Compound & Case & Theory & Remark & Initial-state zinc 1s core-electron binding energy minus its mean value in the film without defects [eV] & Initial-state Zn 1s core-level shift (CLS) from the same atom's binding energy in the pristine structure [eV] \\
\hline
amorphous In-Zn oxide (In:Zn = 1:3) & Zn atom (bonded to 4 O; 2.41 Å from the defect) at interstitial H (charge +1; as a hydroxyl; nearest metals Zn at 2.3 Å, Zn at 2.4 Å, Zn at 2.5 Å, Zn at 2.6 Å and Zn at 2.7 Å) & DFT (r2SCAN) & not checked against measurements; a learned potential made the glass; without the cell's charged background, about 0.2 eV higher per unit of positive charge; with the core hole its sign may differ & -0.15 & 0.40 \\